DFT results

DFT (r2SCAN) predicts that Na2Sr2Hg (I4/mmm, no. 139) has a lowest plasma energy Ep over electric-field directions of 3.32 eV, an α_sol (flat surface) of 25 %, a −ε1/ε2 at 633 nm of 2.34, a reflectance at 633 nm of 79 %, a daylight transmittance at a film thickness of 10 nm of 65 % and a ΔR between polarizations at 633 nm of 2 points.
DFT (r2SCAN) gives Li3Pd2Pt (P-6m2, no. 187) (wavelength: 633, thickness: 10) a lowest plasma energy Ep over electric-field directions of 3.34 eV, a reflectance at 633 nm of 59 %, a −ε1/ε2 at 633 nm of 0.73, a CIELAB lightness of 80, an a* of 0.00 and a CIE b* of 2.
DFT (r2SCAN) gives TlTiS2 (R-3m, no. 166) (wavelength: 633, thickness: 10) a lowest plasma energy Ep over electric-field directions of 1.21 eV, a reflectance at 633 nm of 39 %, a −ε1/ε2 at 633 nm of 0.00, a CIELAB lightness of 65, an a* of 2 and a CIE b* of 16.
DFT (r2SCAN) predicts that Zr2TcOs (Fm-3m) (wavelength: 633, thickness: 10) has a lowest plasma energy Ep over electric-field directions of 6.46 eV, a reflectance at 633 nm of 47 %, a −ε1/ε2 at 633 nm of 0.00, a CIELAB lightness of 78, an a* of -3 and a CIE b* of -4.
DFT (r2SCAN) predicts that Li2Sb (Fm-3m, no. 225) has a lowest plasma energy Ep over electric-field directions of 4.62 eV, an α_sol (flat surface) of 36 %, a −ε1/ε2 at 555 nm of 1.65, a reflectance at 555 nm of 58 %, a daylight transmittance at a film thickness of 10 nm of 91 % and a ΔR between polarizations at 555 nm of 0 points.
r2SCAN+rVV10 predicts that Hg4TaCl6 (C2/m) has a lowest plasma energy Ep over electric-field directions of 0.30 eV, an α_sol (flat surface) of 58 %, a −ε1/ε2 at 633 nm of 0.00, a reflectance at 633 nm of 46 %, a daylight transmittance at a film thickness of 10 nm of 72 % and a ΔR between polarizations at 633 nm of 69 points.
DFT (PBEsol) gives Li3Mg2Pd3Ge3 (P3m1, no. 156) (wavelength: 532, thickness: 10) a lowest plasma energy Ep over electric-field directions of 4.72 eV, a middle principal plasma frequency normalised by the highest of 1, a photon-energy span of the optically clear window above the lowest-lying plasmon mode of 0.00 eV, a reflectance at 532 nm of 56 %, a −ε1/ε2 at 532 nm of 1.27 and a CIELAB lightness of 83.
DFT (PBEsol) predicts that yttrium dialuminide (YAl2) (P6_3/mmc, no. 194) (wavelength: 633, thickness: 10) has a lowest plasma energy Ep over electric-field directions of 3.51 eV, a reflectance at 633 nm of 57 %, a −ε1/ε2 at 633 nm of 0.00, a CIELAB lightness of 80, an a* of 1 and a CIE b* of -2.